Compound & Space group & Method & Mean distance from the Si site to its 9 nearest neighbours [Å] \\
\hline
Y$_{3}$Ga$_{2}$SiGe & Cm, no. 8 & DFT (r2SCAN) & 2.965 \\